Calculated properties

A neutral Ga monovacancy ($\mathrm{V_{Ga}}$) (site 1 of 4) in ordered Ga$_{0.8}$Al$_{0.2}$As (R3m, No. 160) (40-atom supercell) was studied in DFT (PBEsol), where its mean outward displacement of first-shell atoms from the defect site equals -0.247 Å and its largest displacement of a host atom equals 0.365 Å.
Within DFT (PBEsol), a neutral Cu monovacancy ($\mathrm{V_{Cu}}$) in CoCu (R$\bar{3}$m, No. 166) (32-atom supercell) is found to have a mean outward displacement of first-shell atoms from the defect site of -0.038 Å and a largest displacement of a host atom of 0.053 Å.
A neutral Y vacancy in YNi2Si2 (I4/mmm) (25-atom cell) was studied in DFT (PBEsol), where its mean outward displacement of first-shell atoms from the defect site equals -0.005 Å and its largest displacement of a host atom equals 0.041 Å.
Within DFT (PBEsol), a neutral Te monovacancy ($\mathrm{V_{Te}}$) in rock salt lead monotelluride (32-atom supercell) is found to have a mean outward displacement of first-shell atoms from the defect site of -0.118 Å and a largest displacement of a host atom of 0.452 Å.